| formula | symmetry | theory | remark | result |
|---|---|---|---|---|
| U2Re2C3 | C2/m | r²SCAN | - | rigidity modulus 99.8 GPa; Young modulus 250 GPa; Poisson coefficient 0.26; crystallographic density Dx 15.1 g/cm3; K 162 GPa; universal anisotropy 0.38 |
| MoCo8 | I4/mmm | r²SCAN | - | absorption cross section per unit volume of a small sphere in water from 400 to 700 nm 9.8 μm²/μm³; absorption cross section per unit volume of a small sphere in water from 700 to 1350 nm 3.5 μm²/μm³ |
| NaPbInCl6 | P-31c | r2SCAN+rVV10 | - | average partial charge on sodium by Bader partitioning 0.88 e; average partial charge on lead by Bader partitioning 1.39 e; average partial charge on indium by Bader partitioning 1.76 e; average partial charge on chlorine by Bader partitioning -0.67 e |
| HfNbP | Pnma | r²SCAN | - | bare conduction-electron plasma energy Ep 3.44 eV; lowest of the three principal unscreened plasma energies 3.03 eV; lowest plasmon energy ħω_pl 20.94 eV; solar absorptance αs (opaque) 44 %; visible light transmittance of a 10 nm film 19 %; bandwidth of hyperbolic dispersion 0.00 eV |
| Cu5Zn | C2/m | r²SCAN | - | average partial charge on copper by Bader partitioning -0.04 e; average partial charge on zinc by Bader partitioning 0.20 e |
| CaMgSe2 | P4/mmm | r2SCAN shifted to the HSE06 gap | - | calculated absorption threshold measured from the band-gap energy 0.20 eV; direct absorption onset at α = 10 μm⁻¹ 3.75 eV; α_dir(589 nm) 0.00 per μm; theoretical maximum power conversion efficiency of a 0.5 μm thick solar cell from direct absorption 13.0 % |
| AlVO3 | P-1 | r2SCAN+U | - | average Bader volume per Al atom 3.2 Å^3; average Bader volume per V atom 7.8 Å^3; average Bader volume per O atom 11.9 Å^3 |
| Zn2Ni9O13 | C2/m | r2SCAN+U | - | volume scaling exponent of the magnetic moment 0.29; K 192 GPa |
| DyPaPo4 | Imm2 | r2SCAN+rVV10 | 4f levels left out | calculated SOC-corrected band gap 0.00 eV |
| Li2ZrF6 | P21/c | r²SCAN | - | elastic stiffness constant C11 139 GPa; elastic stiffness constant C12 53.2 GPa; elastic stiffness constant C13 46.5 GPa; elastic stiffness constant C22 98.9 GPa; elastic stiffness constant C23 29.4 GPa; elastic stiffness constant C33 115 GPa |
| Sc2ZnS | Cmcm | r²SCAN | - | ρ × λ (worst axis) 23.8 ×10⁻¹⁶ Ω m² |
| CaAl2(CO3)2(OH)4·4H2O | P-1 | r2SCAN+rVV10 | - | compression modulus 56 GPa |
| Ba2CaPd4In3 | P-4m2 | r²SCAN | - | Ba 5d partial density of states at the Fermi level per eV per Ba atom 0.66; Ca 3d partial density of states at the Fermi level per eV per Ca atom 0.38; Pd 4d partial density of states at the Fermi level per eV per Pd atom 0.21; In 5s partial density of states at the Fermi level per eV per In atom 0.076; In 5p partial density of states at the Fermi level per eV per In atom 0.81 |
| LaNpO2Te | Cmcm | r²SCAN | - | net magnetization 0.8 Bohr magnetons per atom |
| ScHf2InN | P4/mmm | r²SCAN | - | CIE L* 77; a* value -7; yellowness (b*) -4; CIELAB chroma 8 |
| Rh2NbIn | I4/mmm | r²SCAN | - | plasma frequency 3.06 eV; rms Fermi velocity ⟨v_F²⟩^(1/2) 3.32 ×10⁵ m/s; figure of merit ρ0λ 20.9 ×10⁻¹⁶ Ω m²; minimum plasma energy ħω_p 2.24 eV; Drude plasma energy (maximum over directions) 4.25 eV; resistivity × MFP along the best axis 13.1 ×10⁻¹⁶ Ω m² |
| LaY12Co6 | Im-3 | r²SCAN | - | magnetic moment on the lanthanum atom 0.47 μB; magnetic moment on the yttrium atom -0.10 μB; magnetic moment on the cobalt atom 1.00 μB |
| ordered ZnTe0.5Se0.5 | I-42d | r2SCAN+rVV10 | - | rigidity modulus 27.4 GPa; Young modulus 71.2 GPa; Poisson coefficient 0.30; crystallographic density Dx 5.57 g/cm3; K 59.4 GPa; universal anisotropy 0.79 |
| Ca4AgAl3 | Pmm2 | r²SCAN | - | plasma frequency 3.72 eV; rms Fermi velocity ⟨v_F²⟩^(1/2) 4.97 ×10⁵ m/s; figure of merit ρ0λ 19.6 ×10⁻¹⁶ Ω m²; minimum plasma energy ħω_p 1.47 eV; Drude plasma energy (maximum over directions) 5.02 eV; resistivity × MFP along the best axis 12.5 ×10⁻¹⁶ Ω m² |
| MgMnTiS4 | Imma | r²SCAN | - | magnetic moment on the manganese atom 4.16 μB; magnetic moment on the titanium atom 0.34 μB |
| Ti2RhGa | P4/mmm | r²SCAN | - | compression modulus 154 GPa |
| Na2LiBN2 | C2/m | r²SCAN | - | calculated minimum vertical gap between the valence and conduction bands 2.62 eV |
| YbHfRh2 | P4/mmm | r²SCAN | - | bandwidth of hyperbolic dispersion 0.00 eV; average interband ε₂ between 800 and 2500 nm 40 |
| ZrSi2-type titanium digermanide | - | r²SCAN | - | ρ × λ (worst axis) 50.4 ×10⁻¹⁶ Ω m² |